First-principles data

[RPBE] In-doped Σ13 (431)[-111] symmetric tilt grain boundary in bcc Mo, one solute atom per 1.01 nm² (remark: the same calculation in r2SCAN missed its lab check): segregation energy from a substitutional site in bulk Mo (negative if bound) (most stable site) = -0.80 eV